Within DFT-LDA, P on the Te site in CsCl-type neptunium monotelluride (1 in 16) is found to have a density of electronic states g(E) within roughly 0.4 eV on either side of the Fermi level of 3.065 states/eV per atom, a spin polarisation in the vicinity of the Fermi level of 84.63 %, a total magnetic moment per cell of 73.24 μB and a max. atomic spin moment ms of 3.960 μB.
Mn on the Ir site in intermetallic Mg4IrPtSn2 (P-6m2) (1 in 4) was studied in HSE06 hybrid DFT (remark: doubtful), where its total magnetic moment per cell equals 3.512 μB.